Calculated properties

Ti2Ge3C5 in R3m, on the lattice of Ti2Si3C5
functional: DD-RSH-CAM
calculated band gap: 1.44 eV

Nb3Ru in Pm-3n
functional: DFT-HSE06
calculated band gap: 0.00 eV

InSbO3 in R3m, at 1.5 GPa
functional: r²SCAN0
calculated band gap: 5.60 eV

V₃ZrP₂ in I4mm
functional: MS-B86bl
calculated band gap: 0.00 eV

ThAgLiTl₂O₄ in Cm
functional: DFT-r2SCAN
calculated band gap: 2.20 eV

SrCaZrPbO6 in R3, +1.6% uniaxial strain along [1-100], other dimensions held
functional: HSEsol+SOC
calculated band gap: 3.74 eV

ordered W₀.₂₅Mo₀.₇₅Te₂ in Imm2, -1.5% biaxial strain in the (010) plane
functional: evGW@r²SCAN
calculated band gap: 1.05 eV

ordered Sc₀.₇₅In₀.₂₅N in P4̄3m
functional: LDA (VWN)
calculated band gap: 2.16 eV

Pd₂ZrO₆ in P3̄1m
functional: DFT-PBEsol
calculated band gap: 1.19 eV

AlTiCeLaO₆ in R3
functional: HISS
remark: doubtful
calculated band gap: 3.61 eV

Pt₃Co₃Mo₂CrTa₃ in P1̄
functional: DFT-HSE06
remark: doubtful: it relaxed to a cell whose proportions differ from the given one's by over 8%
calculated band gap: 0.00 eV

Pd₂ZrCeSb₂ in C2/m
functional: DFT-HSE06
calculated band gap: 0.00 eV

Rb₂AsOF₅ in I4mm, +1% biaxial strain in the (110) plane, other dimensions held
functional: DFT-r2SCAN
calculated band gap: 4.24 eV

In3Al2P3As2 in Imm2
functional: r²SCANh
calculated band gap: 2.00 eV

CuGePTe in R3m
functional: WC
calculated band gap: 0.00 eV

RhIrW₂ in Cmmm
functional: optB88-vdW
calculated band gap: 0.00 eV

ZnMnS₂ in P4̄m2, on the lattice of MnZnSe2
functional: B1WC
calculated band gap: 2.83 eV

HfTiTe4 in P2/m, at 1.5 GPa
functional: r²SCAN+rVV10
calculated band gap: 0.00 eV

LaPtSb in F-43m
functional: DFT-HSE06
calculated band gap: 1.05 eV

Cu₅Ag in P6̄2m
functional: DFT-HSE06
calculated band gap: 0.00 eV

PbAlO₃ in P3̄1m
functional: WC
calculated band gap: 0.19 eV

Sn₂Ta₂S₇Se in P3m1, +1.5% uniaxial strain along [11-20], other dimensions held
functional: r²SCAN+D3(BJ)
calculated band gap: 0.00 eV

Ti2NbSi2 in P4/mbm, +3% uniaxial strain along [110], other dimensions held
functional: DFT-HSE06
calculated band gap: 0.00 eV

ScBiSbInO₆ in R3
functional: HLE17
calculated band gap: 3.44 eV